First-principles data

r²SCAN run on Cl substituting for Si at the coincidence interface of tetragonal MoSi2(110) with Ti(0001), one solute atom per 0.71 nm², with Ti strained 2.8% and 2.5% to fit a 4:9 surface-cell match at 0.1° rotation (remark: not checked against measurements; an idealized interface, with no sites tried inside the Ti; a lower structure may exist; a lower, rearranged form isn't counted; the conductor would break within itself first) finished: E_seg,FS (substitutional site in bulk MoSi2, solute on the MoSi2 fracture surface, negative if favourable) = -4.98 eV
r²SCAN run on Si replacing Mo at the coincidence heterointerface of the tetragonal polymorph of MoSi2, (110) face, and the Ta-terminated (0001) face of WC-prototype TaN, Γ = 1/0.71 nm⁻² (antisite atoms), 4:9 surface-cell registry, azimuthal rotation 0.1°, TaN strained 2.8% and 2.5% (remark: not checked against measurements; an idealized interface, with no sites tried inside the TaN; the host has moments that may be an artifact; the conductor would break within itself first) finished: free-surface segregation energy from a substitutional site in bulk MoSi2 (negative if bound) (antisite atom on the TaN fracture surface) = -5.32 eV
r²SCAN run on P_Mo substitutional defect at the coincidence-site interface of tetragonal-phase MoSi2(110) and Ti-terminated TiN(111), areal solute density 1/0.71 nm⁻², commensurate 4:9 surface cells, θ = 0.1°, ε(TiN) = 0.9%, 0.6% (remark: not checked against measurements; an idealized interface, with no sites tried inside the TiN; the conductor would break within itself first) finished: surface segregation energy from a substitutional site in bulk MoSi2 to the TiN fracture surface (negative if favorable) = -6.54 eV
r²SCAN run on P substituting for Si at the coincidence interface of tetragonal MoSi2(110) with Si-terminated 3C-SiC(111), areal solute density 1/0.71 nm⁻², commensurate 4:9 surface cells, θ = 0.1°, ε(SiC) = -2%, -2.3% (remark: not checked against measurements; an idealized interface, with no sites tried inside the SiC) finished: E_seg,FS (substitutional site in bulk MoSi2, solute on the MoSi2 fracture surface, negative if favourable) = -0.45 eV
r²SCAN run on Si substituting for Mo at the metastable form of the coincidence interface of tetragonal MoSi2(110) with O-terminated α-quartz SiO2(0001), Γ = 1/1.59 nm⁻² (antisite atoms), 9:7 surface-cell registry, azimuthal rotation 19°, SiO2 strained 4.4% and 4% (remark: not checked against measurements; an idealized interface, with no sites tried inside the SiO2; the partner has distorted; the clean interface may be only metastable; the host has moments that may be an artifact; the conductor would break within itself first; the fracture surfaces are metastable; the bare oxygen-rich face may have a lower form) finished: fracture-surface segregation energy of an antisite atom in MoSi2, from a bulk substitutional site to the MoSi2 fracture surface, negative if bound = -7.39 eV
r²SCAN run on Cl substituting for Mo at the coincidence interface of tetragonal MoSi2(110) with bcc Ta(110), one solute atom per 1.06 nm², with Ta strained 1.4% and -3.1% to fit a 3:7 surface-cell match at 24.7° rotation (remark: not checked against measurements; an idealized interface, with no sites tried inside the Ta; a lower, rearranged form isn't counted; the conductor would break within itself first) finished: free-surface segregation energy from a substitutional site in bulk MoSi2 (negative if bound) (solute on the Ta fracture surface) = -8.47 eV
r²SCAN run on Si substituting for Mo at the coincidence interface of tetragonal MoSi2(110) with β-Si3N4(0001), Γ = 1/0.53 nm⁻² (antisite atoms), 3:1 surface-cell registry, azimuthal rotation 29.9°, Si3N4 strained 3.1% and 2.8% (remark: not checked against measurements; an idealized interface, with no sites tried inside the Si3N4; the two sides sheared, so it depends on the coverage; the fracture surfaces are metastable; includes a transfer of charge that parted faces wouldn't have) finished: free-surface segregation energy from a substitutional site in bulk MoSi2 (negative if bound) (antisite atom on the Si3N4 fracture surface) = -4.38 eV
r²SCAN run on Si substituting for Mo at the coincidence interface of tetragonal MoSi2(110) with Ru(0001), one antisite atom per 1.24 nm², matched at 7:19 surface cells, rotated by 4.2°, Ru strained by 1.6% and 1.3% (remark: not checked against measurements; an idealized interface, with no sites tried inside the Ru; a lower structure may exist; a lower, rearranged form isn't counted; the conductor would break within itself first) finished: free-surface segregation energy from a substitutional site in bulk MoSi2 (negative if bound) (antisite atom on the Ru fracture surface) = -5.27 eV